* clean (110) surface of GaAs, surface As atom (bonded to 3 Ga, and to Ta of the adsorbate; 0.2 Å below the adsorbate-free surface's top heavy atom) beside intact adsorbed TaCl5, θ = 0.74 nm⁻²: r2SCAN on r2SCAN+rVV10 geometries Bader charge on As in the ground state -0.76 e, QTAIM charge of As in the presence of the core hole, including the hole's charge -0.80 e